1. PdSn (space group P6₃/mmc): SOGGA density of states within about 0.2 eV of the Fermi level 0.441 states/eV per atom, mean Fermi velocity 8.837 10⁵ m/s
2. Zn₂AlNO₂ (space group Cmc2₁): r2SCAN+D3(BJ) lowest optical phonon at the zone centre (negative if imaginary) 115.9 cm⁻¹, mean electronic relative permittivity 4.111, long-wavelength refractive index (mean over directions) 2.027
3. YGa (space group Cmcm): HSE06 density of states within about 0.2 eV of the Fermi level 0.610 states/eV per atom, mean Fermi velocity 3.196 10⁵ m/s
4. Mn₃VSe₈ (space group P3̄m1): HSE06 net moment 0.84 μB/atom
5. Sc₃IrGaAl₂Ge₂ (space group Amm2): PBEsol bulk modulus 115 GPa
6. YN (space group P6₃/mmc): RPA@r2SCAN energy of formation -1.79 eV/atom; vs experiment: YN (Fm-3m): formation enthalpy = -301 kJ/mol (298 K)
7. MgZn₅S₄Te₂ (space group Cm), at the lattice parameters of CdZn₅S₄Te₂: r2SCAN mean distance to the nearest neighbour 2.416 Å, mean distance from the Mg site to its 4 nearest neighbours 2.481 Å
8. HfRu₂P₂ (space group I4/mmm): PBEsol (remark: without LO-TO splitting) top optical phonon 554 cm-1